r2SCAN meta-GGA gives Ba2AgAu [Pmc21] an elastic stiffness C44 of 13.3 GPa, an elastic stiffness C55 of 14.5 GPa and an elastic stiffness C66 of 16.4 GPa.
r²SCAN+rVV10 predicts that Cs₂Y₂PuS₆ [C2/m] has an elastic stiffness C11 of 78.6 GPa, an elastic stiffness C12 of 24.4 GPa, an elastic stiffness C13 of 17.5 GPa, an elastic stiffness C22 of 80.1 GPa, an elastic stiffness C23 of 17.9 GPa and an elastic stiffness C33 of 61.5 GPa.
r2SCAN meta-GGA gives La₂IrZn₂ [C2/m] an elastic stiffness C11 of 78.2 GPa, an elastic stiffness C12 of 50.7 GPa, an elastic stiffness C13 of 42.6 GPa, an elastic stiffness C22 of 97.0 GPa, an elastic stiffness C23 of 53.2 GPa and an elastic stiffness C33 of 85.7 GPa.
r2SCAN meta-GGA predicts that AgCuIn₂S₄ [I4̄2m] has an elastic stiffness C11 of 84.9 GPa, an elastic stiffness C12 of 62.1 GPa, an elastic stiffness C13 of 57.8 GPa, an elastic stiffness C33 of 80.6 GPa, an elastic stiffness C44 of 29.2 GPa and an elastic stiffness C66 of 32.5 GPa.
r2SCAN meta-GGA predicts that VCoNiPt [Pmmm] has an elastic stiffness C11 of 308 GPa, an elastic stiffness C12 of 166 GPa, an elastic stiffness C13 of 144 GPa, an elastic stiffness C22 of 311 GPa, an elastic stiffness C23 of 142 GPa and an elastic stiffness C33 of 345 GPa.
r2SCAN meta-GGA predicts that V4ZnC2P [P-6m2] has an elastic stiffness C11 of 376 GPa, an elastic stiffness C12 of 91.5 GPa, an elastic stiffness C13 of 114 GPa, an elastic stiffness C33 of 321 GPa and an elastic stiffness C44 of 140 GPa.
r²SCAN+U gives Co₂P₂O₇ [P1̄] an elastic stiffness C45 of -6.3 GPa, an elastic stiffness C46 of -6.4 GPa and an elastic stiffness C56 of -13.7 GPa.
r²SCAN+rVV10 predicts that ZrS₂ [R3̄m] has an elastic stiffness C11 of 141 GPa, an elastic stiffness C12 of 29.1 GPa, an elastic stiffness C13 of 9.2 GPa, an elastic stiffness C33 of 34.5 GPa, an elastic stiffness C44 of 5.6 GPa and an elastic stiffness C14 of 0.0 GPa.
r²SCAN+rVV10 predicts that C₇H₁₀N₂O₂ [P1̄] has an elastic stiffness C44 of 14.7 GPa, an elastic stiffness C55 of 7.6 GPa, an elastic stiffness C66 of 5.5 GPa, an elastic stiffness C14 of -0.8 GPa, an elastic stiffness C15 of -0.1 GPa and an elastic stiffness C16 of -0.4 GPa.
r²SCAN+rVV10 gives C₂₂H₁₈CdN₈O₈ [P1̄] an elastic stiffness C44 of 6.7 GPa, an elastic stiffness C55 of 16.6 GPa, an elastic stiffness C66 of 4.5 GPa, an elastic stiffness C14 of -4.1 GPa, an elastic stiffness C15 of 10.0 GPa and an elastic stiffness C16 of -2.1 GPa.
r2SCAN meta-GGA predicts that LaCuAl [Pnma] has an elastic stiffness C44 of 38.2 GPa, an elastic stiffness C55 of 37.3 GPa and an elastic stiffness C66 of 34.1 GPa.
r2SCAN meta-GGA predicts that Ru₂PdGa₃ [Cmmm] has an elastic stiffness C44 of 88.8 GPa, an elastic stiffness C55 of 104 GPa and an elastic stiffness C66 of 104 GPa.
r2SCAN meta-GGA predicts that YScPt₂ [P2₁/m] has an elastic stiffness C46 of -1.8 GPa.
r²SCAN+rVV10 predicts that Hg₂BeTe₃ [Cmc2₁] has an elastic stiffness C44 of 16.1 GPa, an elastic stiffness C55 of 15.9 GPa and an elastic stiffness C66 of 18.6 GPa.
r2SCAN meta-GGA predicts that ZrNbNi₂Ge₄ [P4mm] has an elastic stiffness C11 of 252 GPa, an elastic stiffness C12 of 101 GPa, an elastic stiffness C13 of 102 GPa, an elastic stiffness C33 of 213 GPa, an elastic stiffness C44 of 112 GPa and an elastic stiffness C66 of 119 GPa.
r2SCAN meta-GGA gives Y₂Zn₅Ga₃ [P4̄m2] an elastic stiffness C11 of 141 GPa, an elastic stiffness C12 of 41.8 GPa, an elastic stiffness C13 of 71.2 GPa, an elastic stiffness C33 of 125 GPa, an elastic stiffness C44 of 48.6 GPa and an elastic stiffness C66 of 44.6 GPa.
r2SCAN meta-GGA gives Al₁₀Si₂O₁₉ [Pm] an elastic stiffness C11 of 182 GPa, an elastic stiffness C12 of 48.7 GPa, an elastic stiffness C13 of 70.1 GPa, an elastic stiffness C22 of 370 GPa, an elastic stiffness C23 of 97.6 GPa and an elastic stiffness C33 of 142 GPa.
r²SCAN+rVV10 gives Ba4TeSeS2 [P2/m] an elastic stiffness C46 of 11.4 GPa.
r2SCAN meta-GGA predicts that CaFe₃N₃ [P2₁/m] has an elastic stiffness C46 of 11.9 GPa.
r2SCAN meta-GGA predicts that La₇Pt₅ [C2/m] has an elastic stiffness C11 of 88.5 GPa, an elastic stiffness C12 of 51.5 GPa, an elastic stiffness C13 of 42.9 GPa, an elastic stiffness C22 of 92.3 GPa, an elastic stiffness C23 of 38.9 GPa and an elastic stiffness C33 of 78.8 GPa.
r2SCAN meta-GGA predicts that KCoCrSe₃ [P2₁/m] has an elastic stiffness C46 of 1.9 GPa.
r2SCAN meta-GGA gives CoUS₃ [Pnma] an elastic stiffness C44 of 40.8 GPa, an elastic stiffness C55 of 56.0 GPa and an elastic stiffness C66 of 55.6 GPa.
r2SCAN meta-GGA predicts that Nb₄GeB [P4/mcc] has an elastic stiffness C11 of 357 GPa, an elastic stiffness C12 of 118 GPa, an elastic stiffness C13 of 142 GPa, an elastic stiffness C33 of 332 GPa, an elastic stiffness C44 of 143 GPa and an elastic stiffness C66 of 139 GPa.
r2SCAN meta-GGA gives Zr₂Pd₂AgAuIn₂ [P4̄m2] an elastic stiffness C11 of 205 GPa, an elastic stiffness C12 of 77.4 GPa, an elastic stiffness C13 of 133 GPa, an elastic stiffness C33 of 149 GPa, an elastic stiffness C44 of 56.7 GPa and an elastic stiffness C66 of 7.7 GPa.